DFT results

- TiTaZrAl5 in #123: PBEsol DOS within ~0.2 eV of E_F 0.390 states/eV per atom, G_VRH 81.79 GPa, Young's modulus (Voigt–Reuss–Hill average) 200.3 GPa, c11 193.2 GPa, c12 111.5 GPa, c13 63.88 GPa
- Cu2ZrTe3 in C2/m, at 6 GPa: r2SCAN+rVV10+SOC DOS within ~0.4 eV of E_F 0.128 states/eV per atom
- La2CuSi in #225: optB88-vdW mean atomic volume 25.0 Å3/atom
- Ga4P3Bi in #215: r2SCAN50 computed band gap 2.59 eV
- PbPtO4 in I41md, on the lattice of SnPtO4: LDA computed direct band gap 0.781 eV
- AgSbSe2 in #62, on the lattice of AgSbS2: r2SCAN mean clamped-ion dielectric constant 13.55, n_avg (long-wavelength limit, mean over directions) 3.681
- Ir3RhIn4 in Im-3m: PBEsol mean atomic volume 16.5 Å3/atom
- Au2Al3 in #164: HSE12s DOS within ~0.2 eV of E_F 0.261 states/eV per atom
- NbAuAl2 in #123: r2SCAN lattice parameter along the a axis 4.139 Å, c-axis length 3.757 Å, density 8.869 g/cm³, average nearest-neighbour interatomic distance 2.795 Å, minimum first-shell coordination distance d_min of Al 2.795 Å, first-shell Al bond distance (max.) 2.927 Å
- Pb4ZnTeSe4 in #87: PBEsol frequency of the lowest Γ-point optical mode (negative values denote imaginary frequencies) -71.00 1/cm
- Ga2AlPSb2 in P3m1, +1.5% uniaxial strain along [1-100]: HSE06 DOS within ~0.2 eV of E_F 0.015 states/eV per atom
- In3GaAlP5 in #8, at 2 GPa: GFN1-xTB (tight binding) mean atomic volume 23.6 Å3/atom